With r2SCAN, we obtain for an In atom (bonded to 5 O; 2.92 Å from the defect) at interstitial H (charge -1; as a hydroxyl; nearest metals Zn at 2.5 Å, Ga at 2.7 Å, Zn at 2.7 Å, In at 2.9 Å and In at 2.9 Å) in amorphous phase of In-Ga-Zn-O with 2:1:3 cation stoichiometry (remark: such values missed their lab check, which had only other elements; a learned potential made the glass; it may ionize in a larger cell; metals trap two of the electrons, and in HSE06 such forms are almost never as stable as charge +1; includes a lasting rearrangement of the glass) a ¹¹⁵In C_Q of 310 MHz and an electric field gradient asymmetry parameter of 0.62.

Calculations on the reaction Zn-O + NH3 → Zn-NH2 + H-O of one molecule with one Zn-O bond in a-InGaZnO₄ (single representative site, bond length 1.97 Å, nearest neighbors 5 O for the attacked Zn and 1 Zn and 3 In for the leaving O, whose other bonds lie at 92°, 115° and 139° to the breaking bond) with rev-vdW-DF2 on r2SCAN+rVV10 geometries (remark: not checked against measurements; a learned potential made the glass; other bonds change too; the search is unsure in glasses with a metal) yield a pre-reactive complex energy relative to the separated reactants (free molecule and empty glass) of 0.12 eV.

With r2SCAN + one-dimensional multiphonon theory with HSE06 coupling, we obtain for Si on C's site next to a vacancy of C in 4H-SiC (space group P63mc) (on the hexagonal site of C and the quasi-cubic site of C, net spin 1 μB at charge +1 and 0 μB at charge 0, in a metastable form at charge +1) (remark: such values missed their lab check badly, and real capture can be far faster) a direct NMP hole capture cross section, 300 K, charge state 0 of 1.1e-15 cm².

Calculations on the recoil ejection of MoS from the surface of initially clean Mo(100) surface with S at a coverage of 7.6 × 10¹⁴ cm⁻² (outward-normal kick to the whole MoS group incl. shared ligands, 9 Mo-Mo, 3 Mo-S and 4 S-Mo bonds to the surface, Mo 1.25 Å below the highest atom, 0.79 nm² cell, 0 K) with r2SCAN yield an average Bader charge on the bonded Mo neighbours prior to recoil of 0.30 e and an average Bader charge on the bonded S neighbours prior to recoil of -0.82 e.

With PBEsol, we obtain for an ordered alloy with Ti substituting for 1 of 16 Ge atoms in Ge (space group Fd3̄m) (Ge₁₅Ti (F4̄3m), uncharged cell, pure shear stress on (111) along [112̄], other stresses zero) (remark: the structure may change to another form before the highest stress) a shear stress (true) at 31.5% applied shear strain of 3.34 GPa and a shear stress (true) at 35% applied shear strain of 0.98 GPa.

Calculations on a substitutional selenium dopant adjacent to a substitutional gallium dopant in diamond cubic Si (space group Fd3̄m) (charge 0, spin 1/2, about C3v symmetry, nucleus: Si with 4 Si at 2.35 to 2.36 Å, 3.72 Å from the atom with the most spin, mean of 6 alike) with HSE06 (remark: probably depends on the cell's size; the isotropic part lacks core polarization) yield a weakest principal silicon-29 hyperfine coupling of -14.5 MHz, a median-magnitude eigenvalue of A(²⁹Si) of -15.5 MHz and a ²⁹Si A-tensor eigenvalue of greatest magnitude of -17.4 MHz.

With HISS, we obtain for an N vacancy with added F near the interface of Si₃N₄ on the polar faces of GaN (interface 2, GaN (0001̄) (N face)/amorphous Si₃N₄, d = 1.4 Å into the Si₃N₄) (remark: one site in one model; shallow levels aren't counted) an energetically favoured charge state with E_F at the top of the GaN valence band of 2 e and a q(E_F = E_CBM), GaN of 0.00 e.

Calculations on the reaction Si-O-H* + SiCl4 → Si-O-SiCl3* + HCl (next cycle's ligand exchange; following O-H* + SiCl4 → O-SiCl3* + HCl and then O-SiCl3* + H2O → O-SiCl2(OH)* + HCl and then O-SiCl2(OH)* + H2O → O-SiCl(OH)2* + HCl and then O-SiCl(OH)2* + H2O → O-Si(OH)3* + HCl; the grafted Si is bonded to one O of the surface) on α-cristobalite SiO2(101) with 4.9 single silanols per nm² (1.63 nm² cell) with HSE06-D3(BJ)//r2SCAN+rVV10 with a ωB97M-V cluster correction (remark: not checked against measurements) yield an adsorption energy E_ads of the reactant (negative = exothermic) of -0.51 eV, a reaction energy after byproduct desorption, relative to the separated reactants of -0.28 eV, a net energy change for adsorption plus surface reaction, starting from separated reactants and excluding product desorption of -0.63 eV and a desorption energy of the gas-phase product of 0.35 eV.

Calculations on an O atom (of a hydroxyl; neighbours Ga at 2.03 Å (which has 5 O), Ga at 2.03 Å (5 O), In at 2.15 Å (6 O); H at 0.971 Å; 0.97 Å from the defect) at an O vacancy holding two H (charge +2; as one H on metal and a hydroxyl; the missing O was bonded to 2 In and 1 Ga; nearest metals Ga at 1.9 Å, In at 2.7 Å, Ga at 3.0 Å, Ga at 3.2 Å and In at 3.4 Å) in amorphous ternary oxide containing indium and gallium in a mole ratio of 1 to 2 with HSE06 on r2SCAN geometries (remark: such values missed their lab check; a learned potential made the glass) yield a ¹⁷O quadrupole coupling constant (C_Q) of -6.30 MHz and an electric field gradient asymmetry parameter of 0.40.

Calculations on the transition state of the gas-phase reaction Hf(CH3CH(CH3)O)4 + SiH3NHSiH3 → Hf(CH3CH(CH3)O)3(N(SiH3)2) + CH3CH(CH3)OH (singlet path; second reactant: a molecular model of an imide bridge; surface modeled: silicon nitride) with ωB97X-D3(BJ) yield a bond-forming H···O distance of 1.15 angstrom and a Mayer bond order of the forming H-O bond of 0.55.

Calculations on a gallium monovacancy adjacent to beryllium at the gallium position in wurtzite GaN (charge -2, spin 1, about C1 symmetry, nucleus: Ga with 4 N at 1.92 to 1.95 Å, 3.94 Å from the atom with the most spin) with DD-PBE0 on HSE06 geometries yield a ⁶⁹Ga quadrupole coupling constant of -10.3 MHz and a ∫(ρ↑ − ρ↓) dV over the atom's Voronoi cell of -0.002 electrons.

Calculations on C_O in an amorphous-ZrO₂ stack between TiN(001) electrodes carrying 5.2×10¹⁴ additional O per cm² (interface #1, 1.0 Å from the electrode's outermost atomic layer, first shell of 1 Ti and 2 Zr, 8.6×10¹³/cm²) with LAK (remark: one site in one model; the defect moves or rebonds away from this site; includes another atom's leaving its site) yield a defect-to-electrode electron transfer (Bader charge analysis) of 0.21 and a Bader effective charge of the C atom (negative = electrons gained) of -0.59 e.

With rev-vdW-DF2, we obtain for an ordered monolayer of the thiol C11H22S (R-SH → RS* + H*, R = undec-10-enyl, H* on a surface anion) on bare wurtzite ZnO(10-10) (remark: not checked against measurements; a small difference, which magnifies errors) an incremental reaction energy per added molecule (2.98 → 3.98 nm⁻², negative if exothermic) of -2.4 eV and an incremental reaction energy per added molecule (3.98 → 4.47 nm⁻², negative if exothermic) of -1.9 eV.

With RPBE, we obtain for cubic InAs (space group F4̄3m) (under [221] uniaxial tensile stress) (remark: the same calculation in r2SCAN missed its lab check) an ideal tensile strength (ITS, first local maximum in true stress) of 7.40 GPa.

With r2SCAN, we obtain for the recoil ejection of O from the surface of W(110) with 0.5 ML O in threefold hollows, (2×1) (kicked atom O, the highest in the slab, with 3 O-W bonds to the surface, launched at 50° to the outward surface normal, azimuth random among open directions, cell area 1.13 nm², 0 K) a mean d_O-W to the surface prior to the kick of 2.05 angstrom, a Bader charge on the kicked O atom before the kick of -1.04 e and an average Bader charge on the bonded W neighbours prior to recoil of 0.51 e.

With r2SCAN+rVV10, we obtain for a single Mn adatom on Ag(100) a ΔE for adatom–surface atom exchange of -0.222 eV.

With optB86b-vdW on r2SCAN geometries, we obtain for calcium diffusion via vacancies in cubic AlOs (space group Pm3̄m) (substituting for Al, as a complex with a vacant Al site) (remark: not checked against measurements; an upper bound; activation energies built on it missed their lab check) an E_m (3D) of 4.12 eV and an energy of the highest solute–vacancy exchange transition state above the lowest-energy solute–vacancy pair of 3.12 eV.

Calculations on single Sc atom on unsupported 1H-phase MoSe₂ monolayer with one substitutional O at an upper-face Se site (adsorbed from above) with r2SCAN+rVV10 yield an atoms-in-molecules (AIM) charge on Sc of 1.62 e, a site-projected moment of Sc (Hirshfeld scheme) of 0.14 Bohr magnetons, a total spin magnetic moment of 1 Bohr magnetons, a minimum Sc–O distance of 2.00 angstrom, a minimum Sc–Se distance of 2.48 angstrom and a minimum Sc–Mo distance of 2.75 angstrom.

With PBEsol, we obtain for a single Co adatom on two layers of pseudomorphic Ni on Ru(0001) (remark: the same calculation in r2SCAN+rVV10 missed its lab check on metal adatoms; it's partly embedded in the top layer; the added element's arrangement is assumed) an adsorption energy relative to the free atom (negative = bound) of -5.274 eV.

With RPBE, we obtain for a lone Ti adatom at a square-microfaceted A step on Au(111) (remark: the same calculation in r2SCAN+rVV10 missed its lab check on metal adatoms; the adatom is metastable, as it's lower once it enters or rearranges the surface) a ΔE_ads at the bottom of the step, from the free atom (negative for exothermic adsorption) of -4.358 eV.

Calculations on Pb-substituted β-Ga₂O₃ (C2/m, Pb on Ga sites, Pb/(Pb+Ga) = 4.17 at.%, 1.6×10²¹ cm⁻³) (uncharged dopants in a regular array, each next to 6 oxygen atoms, r2SCAN lattice as before doping, mirror-only site symmetry, SOC ignored) with TASK on r2SCAN geometries (remark: not checked against measurements; another form is close in energy, and other methods may prefer it) yield a relative conduction band velocity at E_F assuming one electron per dopant (doped over undoped, with the dopant-array band-folding correction) of 0.96, a conduction-band unfolding weight at the nominal Fermi energy for one electron per impurity of 82 %, a Pb character of the conduction band at the Fermi level corresponding to one electron per dopant of 2.6 % and a projected weight of the undoped conduction band on the atom to be replaced, at the level one electron per dopant would reach of 2.1 %.

Calculations on cobalt in an interstitial position in alpha-quartz GeO₂ (at the energy minimum of the migration path) with PBEsol (remark: a rival form or path lies close; not checked against measurements) yield a relaxation volume for q = +2, E_F at the VBM of 7.8 Å3 and a ΔV_rel (q = +2, E_F = E_C) of 17.8 Å3.

Calculations on an In atom (bonded to 5 O at 2.09 to 2.17 Å) in amorphous ternary oxide containing indium and gallium in a mole ratio of 3 to 1 (melt-quench model no. 7, without defects) with r2SCAN with semicore states (remark: such values missed their lab check, which had only other elements; a learned potential made the glass) yield a ¹¹⁵In C_Q of 199 MHz.

Calculations on the Σ7 (41-50)[0001] symmetric tilt grain boundary in hcp Hf with LAK + Landauer transport (remark: the same calculation in r2SCAN missed its lab check; may include another fault beside the boundary; a lower structure may exist; may depend on the cell's size; the boundary is a wide layer) yield a resistance-area product of 4.70 fΩ m², a mean reflection coefficient for electrons of 70.4 % and a conductance per area from the Landauer formula of 0.1498 ×10¹⁵ S/m².

With RPBE//rev-vdW-DF2, we obtain for splitting of CHNC(CH₃)NC* into CH₃C(N)NC* + CH* on the mixed aluminum/ruthenium-terminated RuAl(110) surface an activation energy (E_a) relative to the adsorbed reactant state of 1.20 eV.

Calculations on a C atom (bonded to 3 H and C; one of 2 alike) of intact adsorbed acetone on bare anatase-phase TiO₂ (101) substrate (at a coverage of 0.86/nm²) with r2SCAN on r2SCAN+rVV10 geometries yield a ground-state QTAIM charge of C of -0.07 e, a C Bader charge (core-hole state, incl. hole charge) of -1.16 e, an adsorbate's uptake of Bader electrons in response to core ionisation (overstates the charge transfer) of 0.10 and a range of initial-state C 1s core-level shifts among like atoms (max − min) of 0.13 eV.

Calculations on an In atom (bonded to 6 O; 3.78 Å from the defect) at an O vacancy (charge 0; the missing O was bonded to 4 In; nearest metals In at 1.9 Å, In at 1.9 Å, In at 2.3 Å, In at 2.4 Å and In at 3.8 Å) in amorphous ternary oxide containing indium and zinc in a mole ratio of 5 to 1 with LAK on r2SCAN geometries (remark: such values missed their lab check, which had only other elements; a learned potential made the glass; it may ionize in a larger cell; the sign means little, as η is near 1) yield a ¹¹⁵In C_Q of -153 MHz.

With r2SCAN+rVV10, we obtain for single Sr atom on unsupported 1H-phase WS₂ monolayer with one substitutional O at an upper-face S site (adsorbed from above) an atoms-in-molecules (AIM) charge on Sr of 1.30 e, a minimum Sr–O distance of 2.30 angstrom, a minimum Sr–S distance of 3.10 angstrom and a minimum Sr–W distance of 3.67 angstrom.

With r2SCAN, we obtain for yttrium diffusion via vacancies in cubic AlIr (space group Pm3̄m) (substituting for Ir, as a complex with a vacant Ir site) (remark: this method missed its lab check; the ideal crystal is unstable in this method; may not be converged with the cell's size; an upper bound) an activation energy for diffusion with a frozen-in vacancy concentration of 3.87 eV.

With optB86b-vdW on r2SCAN geometries, we obtain for Mo on Ta's site in TaN (space group P-62m) (the lowest of the inequivalent sites) (remark: not checked against measurements; may not be converged with the cell's size) a solution energy of Mo relative to bulk Mo and bulk Ta of 1.66 eV.

With LAK on r2SCAN geometries, we obtain for a Zn atom (bonded to 4 O; 3.66 Å from the defect) at an O vacancy (charge +2; the missing O was bonded to 2 Ga and 1 Zn; nearest metals Zn at 1.6 Å, Ga at 2.2 Å, Ga at 2.6 Å, Zn at 3.2 Å and Ga at 3.3 Å) in amorphous ternary oxide containing gallium and zinc in a mole ratio of 1 to 1 (remark: such values missed their lab check; a learned potential made the glass; includes a lasting rearrangement of the glass) a nuclear quadrupole coupling constant C_Q of ⁶⁷Zn of 40.9 MHz.

With r2SCAN+rVV10//rev-vdW-DF2, we obtain for O₂(ads) → 2 O(ads) on Ir(211) covered with 1.8 CH₂CHCH₂ nm⁻² (supercell area of 1.09 nm²) (remark: the same calculation in rev-vdW-DF2 missed its lab check on clean surfaces' barriers; any barrier to entering the layer is left out; no saddle was found on the path) a peak energy of the proposed reaction pathway with respect to the gaseous reactant of -2.54 eV.